{"compound": "Si(100)-(2×1), with one H on each dimer atom", "system": "etch step (*Si)SiI3 + I2(g) → *SiI + SiI4(g) (I2 breaking the last Si-Si back bond; once the site has reacted with 2 HI), 1.18 nm² cell", "method": "r²SCAN+rVV10", "remark": "its k-points omit Γ, so the gap may be too wide; may include the relief of strain in an etched pit", "E_HOMO of the reacted slab (E_vac = 0, any gas product removed) [eV]": -5.40, "position of the slab's lowest empty electronic level after the step and loss of any gaseous product (vacuum level set to zero) [eV]": -3.57}
{"compound": "α-cristobalite SiO2(101) at a hydroxyl coverage of 4.9 nm⁻² (one OH per silanol Si)", "system": "reaction Ta-O-H* + AlMe3 → Ta-O-AlMe2* + CH4 (next cycle's ligand exchange; following O-H* + TaCl5 → O-TaCl4* + HCl and then O-TaCl4* + H2O → O-TaCl3(OH)* + HCl and then O-TaCl3(OH)* + H2O → O-TaCl2(OH)2* + HCl and then O-TaCl2(OH)2* + H2O → O-TaCl(OH)3* + HCl and then O-TaCl(OH)3* + H2O → O-Ta(OH)4* + HCl; the grafted Ta is bonded to one O and one OH of the surface), 1.63 nm² supercell", "method": "r²SCAN+rVV10", "slab HOMO energy vs. vacuum before reaction [eV]": -7.53, "position of the initial slab's lowest empty electronic state relative to E_vac [eV]": -1.79, "change in outward dipole moment per cell from the initial surface to the transition state [e Å]": 0.18}
{"compound": "H-Ge(100) surface (2×1, 1 H on each dimer atom)", "system": "etch step (*Ge)2GeI2 + HI(g) → (*Ge)GeI3 + *GeH (HI breaking the Ge-Ge back bond; once the site has reacted with 1 HI), 1.28 nm² surface cell", "method": "r²SCAN+rVV10", "remark": "its k-points omit Γ, so the gap may be too wide", "slab HOMO energy vs. vacuum before the reaction step [eV]": -5.18, "lowest unoccupied orbital energy of the initial slab on the absolute vacuum scale [eV]": -3.69}
{"compound": "clean (110) surface of GaP", "system": "reaction AsH2C(CH3)3(g) → AsHC(CH3)3* + H* (dissociative adsorption; AsHC(CH3)3 goes to the Ga atom and H to the P atom) at two bonded surface atoms (bare Ga and bare P), 1.25 nm² supercell", "method": "r²SCAN+rVV10", "remark": "its k-points omit Γ, so the gap may be too wide", "slab HOMO energy vs. vacuum before reaction [eV]": -5.79, "position of the initial slab's lowest empty electronic state relative to E_vac [eV]": -3.92}
{"compound": "clean Si(001)-2×1 with a top layer of P", "system": "neutral In atom on Si's site, 2.36 nm² supercell", "method": "r²SCAN+rVV10", "remark": "its k-points omit Γ, so the gap may be too wide", "E_HOMO of the slab with In in the second atomic layer, referenced to the vacuum level [eV]": -5.74, "E_LUMO of the slab with In in the second atomic layer, referenced to the vacuum level [eV]": -5.48}
{"compound": "NH2/NH-terminated β-Si3N4(0001) (6.0 and 6.0 nm⁻², respectively)", "system": "reaction N-SiH2Me* + NH3 → N-SiHMe(NH2)* + H2 (co-reactant's ligand exchange; following N-H* + SiH3Me → N-SiH2Me* + H2; the grafted Si is bonded to one NH of the surface), 1.50 nm² supercell", "method": "r²SCAN+rVV10", "post-reaction HOMO level of the slab relative to E_vac (any gaseous by-product removed) [eV]": -4.49, "slab ε_LUMO referenced to the vacuum level (after the step, any evolved gas removed) [eV]": -0.65, "change in outward dipole moment per cell from the pre-reaction to the post-reaction surface (any gaseous product removed) [e Å]": -0.04}
{"compound": "bare rutile SnO2(110) slab", "system": "etch step CF4(g) → CF3 (on 1 O) + F (on 1 Sn) (CF4 breaking its C-F bond), 1.29 nm² surface cell", "method": "r²SCAN+rVV10", "remark": "sensitive to the slab's thickness", "slab HOMO energy vs. vacuum before the reaction step [eV]": -7.83, "lowest unoccupied orbital energy of the initial slab on the absolute vacuum scale [eV]": -6.43, "change in outward dipole moment per cell from the initial surface to the transition state [e Å]": 0.90}
{"compound": "a-InGaZnO4 (6.9 OH/nm²)", "system": "reaction O-H* + GaEt3 → O-GaEt2* + C2H6 (first ligand exchange), 1.16 nm² supercell", "method": "r²SCAN+rVV10", "remark": "one patch of a glass that a learned potential made", "post-reaction HOMO level of the slab relative to E_vac (any gaseous by-product removed) [eV]": -5.86, "slab ε_LUMO referenced to the vacuum level (after the step, any evolved gas removed) [eV]": -4.11, "change in outward dipole moment per cell from the pre-reaction to the post-reaction surface (any gaseous product removed) [e Å]": -0.06}
{"compound": "bare rutile GeO2(110) slab", "system": "etch step CF4(g) → CF3 (on 1 O) + F (on 1 Ge) (CF4 breaking its C-F bond), 1.07 nm² surface cell", "method": "r²SCAN+rVV10", "remark": "sensitive to the slab's thickness", "slab HOMO energy vs. vacuum before the reaction step [eV]": -8.28, "lowest unoccupied orbital energy of the initial slab on the absolute vacuum scale [eV]": -6.02, "change in outward dipole moment per cell from the initial surface to the transition state [e Å]": 1.14}
{"compound": "hydroxylated ZrO2(-111) of the monoclinic phase, with 4.5 bridging OH groups per nm²", "system": "reaction O-H* + MgCp2 → O-Mg(C5H5)* + CpH (first ligand exchange), 1.33 nm² supercell", "method": "r²SCAN+rVV10", "slab HOMO energy vs. vacuum before reaction [eV]": -6.53, "position of the initial slab's lowest empty electronic state relative to E_vac [eV]": -2.10, "change in outward dipole moment per cell from the initial surface to the transition state [e Å]": -0.23, "Hirshfeld charge on the reacting H atom in the transition state [e]": 0.05}
{"compound": "a-Al2O3 with 7.2 F atoms/nm²", "system": "etch step *AlF2 + *O + HF(g) + H2O(g) → *AlF2-F + *O-H + H2O(g), where F is shared with Al (HF splitting its H-F bond over AlF2 and O, with H2O as the proton's relay), starting site geometry: one Al bound to F (1.65 Å), F (1.72 Å), O (1.79 Å) and O (1.82 Å), cell area: 1.11 nm²", "method": "r²SCAN+rVV10", "remark": "one patch of a glass that a learned potential made; one site of one small amorphous model; the surface is metastable, as it has a lower form", "slab HOMO energy vs. vacuum before the reaction step [eV]": -8.38, "lowest unoccupied orbital energy of the initial slab on the absolute vacuum scale [eV]": -3.91}
{"compound": "H/Si0.5Ge0.5(100)-(2×1) at a coverage of one H on each dimer atom", "system": "etch step (*Ge)(*Si)SiF2 + HF(g) + H2O(g) → (*Ge)SiF3 + *SiH + H2O(g) (HF breaking the Si-Si back bond, with H2O as the proton's relay; once the site has reacted with 1 HF), reacting Si with initial Si–F 1.60, 1.61 Å, Si–Si 2.35 Å and Si–Ge 2.39 Å, 2.35 Å bond cleaved, 1.22 nm² supercell", "method": "r²SCAN+rVV10", "remark": "its k-points omit Γ, so the gap may be too wide; one random arrangement of the alloy", "slab HOMO energy vs. vacuum before the reaction step [eV]": -5.23, "lowest unoccupied orbital energy of the initial slab on the absolute vacuum scale [eV]": -3.51, "E_HOMO of the reacted slab (E_vac = 0, any gas product removed) [eV]": -5.34}
{"compound": "uncovered In0.5Ga0.5As (110) crystal face", "system": "etch step CHF3(g) → CHF2 (on 1 As) + F (on 1 Ga) (CHF3 breaking its C-F bond), 1.46 nm² surface cell", "method": "r²SCAN+rVV10", "remark": "its k-points omit Γ, so the gap may be too wide; the alloy is an ordered stand-in", "slab HOMO energy vs. vacuum before the reaction step [eV]": -5.39, "lowest unoccupied orbital energy of the initial slab on the absolute vacuum scale [eV]": -3.75}
{"compound": "H-covered 4H-SiC(000-1) with one adatom bound to each topmost C", "system": "etch step (*Si)3CH + F2(g) → (*Si)2CHF + *SiF (F2 breaking the C-Si back bond), 0.98 nm² surface cell", "method": "r²SCAN+rVV10", "remark": "on the hexagonally stacked one of this polytype's two terraces", "slab HOMO energy vs. vacuum before the reaction step [eV]": -4.08, "lowest unoccupied orbital energy of the initial slab on the absolute vacuum scale [eV]": -1.15, "E_HOMO of the reacted slab (E_vac = 0, any gas product removed) [eV]": -4.83, "position of the slab's lowest empty electronic level after the step and loss of any gaseous product (vacuum level set to zero) [eV]": -1.96}
{"compound": "bare GaN(10-10)", "system": "reaction InMe3 → InMe2* + Me* (dissociative adsorption), 0.99 nm² supercell", "method": "r²SCAN+rVV10", "slab HOMO energy vs. vacuum before reaction [eV]": -5.87, "position of the initial slab's lowest empty electronic state relative to E_vac [eV]": -3.95, "surface-normal dipole change per cell (outward positive), from the surface before the step to the adsorbed products [e Å]": 0.30}
{"compound": "hydroxylated HfO2(001) of the monoclinic phase, with 7.6 bridging OH groups per nm²", "system": "reaction O-H* + O-ZnEt* → (O)2Zn* + C2H6 (later ligand exchange; following O-H* + ZnEt2 → O-ZnEt* + C2H6; the grafted Zn is bonded to two O and one OH of the surface), 1.06 nm² supercell", "method": "r²SCAN+rVV10", "post-reaction HOMO level of the slab relative to E_vac (any gaseous by-product removed) [eV]": -6.59, "slab ε_LUMO referenced to the vacuum level (after the step, any evolved gas removed) [eV]": -3.02, "change in outward dipole moment per cell from the pre-reaction to the post-reaction surface (any gaseous product removed) [e Å]": 0.19}